crystal & space group & case & lab value & functional & result \\
\hline
Pb3 S1 Te4 Zn2 & R3m, #160 & under 1.5 GPa pressure & - & HSE & calculated direct band gap 1.382 eV \\
Al3 Ni1 & Pmmm, #47 & -0.8% (010) biaxial strain & unstrained Al3 Ni1 (Pnma): band gap = 0 eV (metallic, no gap) & GGA-PBEsol & calculated band gap 0.0 eV \\
Nb4 Ti1 & C2/m, #12 & uniaxially strained by +1.6% along [100] & - & r²SCAN & maximum distance from Ti to its first-shell neighbors 3.299 Å; average transverse strain -0.540 % \\
In3 Te4 & R-3m, #166 & +2.25% [11-20]/[0001] shear strain & - & DFT-LDA & calculated band gap 0.0 eV \\